compound  symmetry  functional  m_e* [m_0]
Br4 K1 Rh1  C2/c  r²SCAN+rVV10  3.30
BaGaB₄O₈(OH)·H₂O  P1̄  r2SCAN  0.56
F6 Hg1 Ru1  P1̄  r2SCAN  2.50
La1 Li1 O1 Te1  P4/nmm  r2SCAN  1.20
Cl1 Gd3 O4  Cmcm  r2SCAN  0.73
Ag1 La1 Te2  P2₁/c  r²SCAN+rVV10  1.20
Mn1 Te6 Tl2 Zr2  C2/m  r²SCAN+rVV10  0.78
Ba2GaTaO6  Fm-3m  r2SCAN  1.60
Te5 Ti1  Cm  r²SCAN+rVV10  0.24
F8 Na2 Pb1 Pu1  Pmmm  r2SCAN  14.00
Cu1 Rb2 S4 Ta1  Fddd  r²SCAN+rVV10  2.70
Pu2 Rb2 Se6 Zr1  C2/m  r²SCAN+rVV10  5.40
CrAmTeO6  P-31c  r²SCAN+U  20.00
Br2 Cl2 H2  P1̄  r²SCAN+rVV10  2.20
NiSeO3·2H2O  P21/c  r²SCAN+U  18.00
Ca1 H8 Mg1 Zn2  P3̄  r2SCAN  1.20